Simulation summary

MS2 gives the (010) surface of ordered Si₁.₅Ge₀.₅C (Cc, monoclinic) (5.1 Å thick film) a work function of 5.17 eV. PBE+D3(BJ) predicts that the (010) surface of Cu2Al3 (C2/m) (13.1 Å film) has a work function of 4.15 eV. SCAN gives a nanosheet of hafnium telluride HfTe₂ (P3̄m1, trigonal) (number of layers: 3) a work function of 4.85 eV. DFT (LDA) predicts that the (001) surface of calcium carbide CaC₂ (Cmcm, orthorhombic) (11.9 Å thick film) has a work function of 2.80 eV. DFT-r2SCAN gives the (110) surface of VWSi4 (C2/m) (8.8 Å film) a work function of 5.04 eV. DFT-HSE06 predicts that a (10-10) film of Li3LaBi2 (about 12 Å thick, with In for the outermost Li) (remark: doubtful: this k-mesh is coarse for a metal) has a work function of 4.70 eV. DFT-r2SCAN predicts that the (111) surface of AuCu3-type LaPd₃ (4.9 Å thick film) has a work function of 3.25 eV. DFT-PBEsol predicts that the (110) surface of ordered Ta₀.₅Nb₀.₅C (P4/mmm, tetragonal) (4.4 Å thick film) has a work function of 3.44 eV.